PBEsol ΔSCF on r²SCAN+rVV10 geometries predicts that a surface Al atom (bonded to 6 Ni and 2 Al, and to Cl of the adsorbate; 0.2 Å above the adsorbate-free surface's top heavy atom; one of 2 alike) beside intact adsorbed GaCl3 on clean (110) surface of NiAl (coverage 1.08 per nm²) (remark: its lab check passed, but had no case like this; at best metastable, as a reacted form is lower) has a binding energy offset of the aluminum 2p3/2 photoemission peak from the substrate's own peak of 0.49 eV.

r²SCAN ΔSCF on r²SCAN+rVV10 geometries predicts that an Al atom (in C4H10AlO; bonded to O and C, and to 2 O of the surface) of the adsorbed product of the step O-H* + AlMe2(OiPr) → O-AlMe(OiPr)* + CH4 on α-cristobalite SiO2(101) with 4.9 single silanols per nm² (coverage 0.61 per nm²) (remark: not checked against measurements; the product may have lower forms) has an Al 2p3/2 core-electron binding energy shift (ΔCEBE) from Al attached to O and 2 C in gaseous (CH3)2AlOCH(CH3)2 of 0.00 eV, an initial-state part of the Al 2p3/2 shift (relative to Al bonded to O and 2 C in gaseous AlMe2(OiPr)) of 0.58 eV and a final-state (screening) part of the Al 2p3/2 shift (relative to Al bonded to O and 2 C in gaseous AlMe2(OiPr)) of -0.58 eV.

r²SCAN ΔSCF on r²SCAN+rVV10 geometries predicts that an Al atom (in C3H8AlO2; bonded to 2 O, and to 3 O of the surface) of the adsorbed product of the step O-AlMe(OiPr)* + H2O → O-Al(OH)(OiPr)* + CH4 (earlier: AlMe2(OiPr) monomer binds at O-H and loses Me as CH4) on hydroxylated (0001) surface of α-Al₂O₃ with a bridging OH density of 15.3 nm⁻² (coverage 0.73 per nm²) (remark: its lab check passed, but had no case like this; the product may have lower forms) has a binding energy offset of the aluminum 2p3/2 photoemission peak from the substrate's own peak of 0.22 eV, an initial-state part of BE(Al 2p3/2) − BE(substrate Al 2p3/2) of -0.23 eV and an Al 2p3/2 XPS shift due to final-state effects, measured from the substrate's own peak of 0.45 eV.

r²SCAN ΔSCF on r²SCAN+rVV10 geometries gives a surface Al atom (bonded to 6 Ru and Al, and to N and Si of the adsorbate; 0.2 Å above the adsorbate-free surface's top heavy atom) beside reacted SiH3(NEt2) (split into C4H11NSi (on Al and Ru) and 2 × H (on Ru)) on clean (110) surface of RuAl (coverage 1.00 per nm²) (remark: its lab check passed, but had no case like this; other products may be lower) a binding energy offset of the aluminum 2p3/2 photoemission peak from the substrate's own peak of 0.65 eV, an initial-state part of BE(Al 2p3/2) − BE(substrate Al 2p3/2) of 0.70 eV and an Al 2p3/2 XPS shift due to final-state effects, measured from the substrate's own peak of -0.05 eV.